Computed values

## wurtzite AlN (space group P6₃mc), v_N–Be_Al complex, q = +1, S = 1/2, approximate Cs symmetry
HSE06 results
net spin on all the Al atoms: 0.68 electrons
net spin on all the Be atoms: 0.05 electrons
net spin on all the N atoms: 0.27 electrons

## α-Al₂O₃ (space group R3̄c), F_O–C_Al complex, q = +1, S = 1/2, approximately C1 symmetry
PBEsol on HSE06 geometries results
net spin on all the Al atoms: 0.06 electrons
net spin on all the C atoms: 0.63 electrons
net spin on all the F atoms: 0.00 electrons
net spin on all the O atoms: 0.31 electrons

## alpha-quartz SiO₂, Kᵢ–Al_Si complex, q = +1, S = 1/2, approximately C1 symmetry
HSE06 results
remark: HSE06, which gave the structure, may spread the hole too far
net spin on all the Al atoms: -0.01 electrons
net spin on all the K atoms: 0.00 electrons
net spin on all the O atoms: 1.02 electrons
net spin on all the Si atoms: -0.01 electrons

## 4H-SiC, O_C–Al_Si complex, 4H crystal, complex on hexagonal (h) carbon and cubic (k) silicon sites, Q = 0, electron spin 1/2, roughly C1 geometry
PBEsol on HSE06 geometries results
net spin on all the Al atoms: 0.02 electrons
net spin on all the C atoms: 0.23 electrons
net spin on all the O atoms: 0.10 electrons
net spin on all the Si atoms: 0.65 electrons

## monoclinic ZrO₂, Cl_O–Al_Zr complex, S = 1/2 center of charge +1 and roughly C1 symmetry, on the O site coordinated by 3 Zr at 2.09 Å on average
r²SCAN on HSE06 geometries results
remark: this charge is never the stable one
net spin on all the Al atoms: 0.00 electrons
net spin on all the Cl atoms: 0.06 electrons
net spin on all the O atoms: 0.98 electrons
net spin on all the Zr atoms: -0.03 electrons

## C (space group Fd-3m), Al on C's site next to Al on C's site, charge +1, spin 1/2, about Cs symmetry
PBEsol on HSE06 geometries results
net spin on all the Al atoms: 0.05 electrons
net spin on all the C atoms: 0.95 electrons

## MgO (space group Fm3̄m), Sc_Mg–Al_Mg complex, +1 charge state, S = 1/2, near-C2v symmetry
r²SCAN on HSE06 geometries results
net spin on all the Al atoms: 0.01 electrons
net spin on all the Mg atoms: 0.15 electrons
net spin on all the O atoms: 0.23 electrons
net spin on all the Sc atoms: 0.60 electrons

## ZrHfO₄ (space group Pc), C_O–Al_Zr complex, polar orthorhombic phase, alternating Hf/Zr (001) layers, charge state 0, S = 1/2, O site coordinated by 1 Hf and 2 Zr (average distance 2.11 Å), approximately C1 symmetry
PBEsol on HSE06 geometries results
net spin on all the Al atoms: 0.01 electrons
net spin on all the C atoms: 0.70 electrons
net spin on all the Hf atoms: 0.03 electrons
net spin on all the O atoms: 0.23 electrons
net spin on all the Zr atoms: 0.03 electrons

## monoclinic HfO₂ (space group P2₁/c), Y_Hf–Al_Hf complex, q = -1, S = 1/2, approximately C1 symmetry
PBEsol on HSE06 geometries results
remark: this charge is never the stable one
net spin on all the Al atoms: 0.00 electrons
net spin on all the Hf atoms: -0.01 electrons
net spin on all the O atoms: 1.01 electrons
net spin on all the Y atoms: 0.01 electrons

## cubic Y₂O₃ (space group Ia3̄), Al_Y–Al_Y complex, +1 charge state, spin-1/2, at Y sites with 6 and 6 O neighbors at average distances of 2.28 and 2.28 Å respectively, near-C1 symmetry
r²SCAN on HSE06 geometries results
remark: a lower, rearranged state exists
net spin on all the Al atoms: -0.01 electrons
net spin on all the O atoms: 1.03 electrons
net spin on all the Y atoms: -0.01 electrons

## tetragonal rutile SnO₂, Zn_Sn–Al_Sn complex, q = -2, S = 1/2, approximate Cs symmetry
HSE06 results
net spin on all the Al atoms: -0.01 electrons
net spin on all the O atoms: 1.02 electrons
net spin on all the Sn atoms: -0.01 electrons
net spin on all the Zn atoms: 0.00 electrons